Computed values

DFT-LDA gives Hf₀.₅Zr₀.₅O₂ + 3.12 at.% Ba (cation basis), orthorhombic Pbca, antipolar, with 1.56% of O sites empty to balance the dopant charge (epitaxial constraint: polar phase (111), biaxial strain +1%, orientation of lowest energy for this phase, 1 SQS, Zr₁₆Hf₁₅BaO₆₃) (remark: not checked against measurements) a total energy relative to the ferroelectric orthorhombic (Pca2_1) film of -8.9 meV per formula unit.
HSE06 on r²SCAN+rVV10 geometries predicts that La-doped polar orthorhombic HfO₂ (Pca2₁) with La on 6.25% of cation sites and charge-compensating vacancies on 1.56% of O sites (epitaxial constraint: polar phase (111), biaxial strain +2%, orientation of lowest energy for this phase, 1 SQS, Hf₃₀La₂O₆₃) (remark: not checked against measurements) has a total energy relative to the ferroelectric orthorhombic (Pca2_1) film of 0.0 meV per formula unit.
GGA-PBEsol gives tetragonal (P42/nmc) HfO2 with Sc on 6.25% of the cation sites and compensating vacancies on 1.56% of the O sites (clamped to the polar phase's (111) plane at 0% biaxial strain, in its own lowest orientation, one quasi-random Hf30Sc2O63 cell) (remark: the same calculation in r2SCAN+rVV10 missed its lab check; the tetragonal cell is distorted, and is tetragonal only on average) a total energy relative to the ferroelectric orthorhombic (Pca2_1) film of 43.0 meV per formula unit.